Na2GeAs2 [Ibam]; r2SCAN+rVV10; net magnetic moment 0.00 μB/atom
Sr2CeO4 [Pbam]; DD-r2SCANH with spin-orbit coupling; excess of the least direct gap over the band gap by DD-r2SCANH 0.06 eV
LiHgB3O6 [P-1]; HSE06; static dielectric constant 4.4
Rb3H2(OH) [Cmc2_1]; HSE06; theoretical band gap 4.54 eV
Ba2PdTiO6 [Fm-3m]; r2SCAN; static dielectric constant 110.9
KBrO3 [R3m]; r2SCAN; hydrostatic piezoelectric coefficient 32.3 pC/N; least principal strain coefficient in a field along the polar axis -6.2 pC/N; largest piezoelectric shear coefficient 36.9 pC/N; largest coupling of a shear thickness vibration 15.0 %
LiMg2Ag [P4/mmm]; r2SCAN; phonon-limited resistivity at 300 K along the best direction in r2SCAN 5.72 μΩ cm; ratio of the highest to the lowest resistivity by direction in r2SCAN 1.04; phonon-limited resistivity at 77 K by Ziman's formula 0.89 μΩ cm; rise of the phonon-limited resistivity with temperature at 300 K in r2SCAN 0.37 % per K; Drude lifetime of the electrons at 300 K in r2SCAN 15.6 fs; plasma energy in r2SCAN 7.34 eV
Na2ZnBr4 [I-42m]; evGW0 from r2SCAN; least direct gap by evGW0 7.12 eV
Be3PdS4 [P42/mmc]; HSE06; theoretical band gap 2.79 eV
HfSbTe [Immm], wavelength: 633, thickness: 10; r2SCAN+D4; chroma C* 4; share of sunlight that a flat surface absorbs 52 %; share of daylight that a film 10 nm thick passes 28 %; width of the hyperbolic range of photon energy 0.00 eV
elpasolite Cs2LiLaBr6 [Fm-3m]; r2SCAN+rVV10; density 4.22 g/cm³; energy above competing phases 14 meV/atom; cohesive energy 3.74 eV/atom; vs experiment: Cs2LiLaBr6 (elpasolite, Fm-3m): density = 4.2 g/cm³ (single crystal, Ce-doped)
KCd2As2 [I4/mmm]; r2SCAN; formation energy -0.35 eV/atom